DFT results

We ran scalar-relativistic r2SCAN on an isolated As⁰–Y⁰ atom pair (lowest electronic state located, positive if the negative end points away from Y) and found that its dipole at 1.3 Å internuclear separation is 1.51 D, its dipole at 1.4 Å internuclear separation is 1.77 D, its dipole at 1.5 Å internuclear separation is 0.00 D, its dipole at 1.6 Å internuclear separation is 1.10 D, its dipole at 1.8 Å internuclear separation is 2.70 D and its dipole at 2 Å internuclear separation is 5.21 D.
When gaseous GaO (name: gallium monoxide) is calculated with ωB97M-V without VV10//ωB97X-D3(BJ), the magnitude of the dipole moment is 3.87 D.
We ran scalar-relativistic r2SCAN on an isolated pair of neutral H and Ta atoms (lowest electronic state found, positive if the Ta end is positive) and found that its dipole at 0.07 Å internuclear separation is -0.18 D, its dipole at 0.1 Å internuclear separation is -0.17 D, its dipole at 0.125 Å internuclear separation is -0.17 D, its dipole at 0.15 Å internuclear separation is -0.17 D, its dipole at 0.2 Å internuclear separation is -0.18 D and its dipole at 0.25 Å internuclear separation is -0.15 D.
We ran rev-vdW-DF2 on gaseous Ba(C14H23)2(thf) (C14H23 has SMILES CC(C)c1cc(C(C)C)c(C(C)C)[cH-]1) (from the crystal with space group C2/c, 2 formula units per primitive cell, hypothetical packing copied from the Sr analogue) and found that its net dipole moment is 6.82 D, its average Ba–O bond length is 2.783 Å and its average Ba–C bond length is 2.990 Å.